Within HSE06 on r²SCAN geometries, an O atom (bonded to 2 In and 1 Ga at 1.83 to 2.14 Å) in a-InGaZnO₄ (low density, 5.53 g/cc) (defect-free, quenched sample 5) (remark: such values missed their lab check; a learned potential made the glass) is found to have an oxygen-17 quadrupolar coupling C_Q of 3.96 MHz.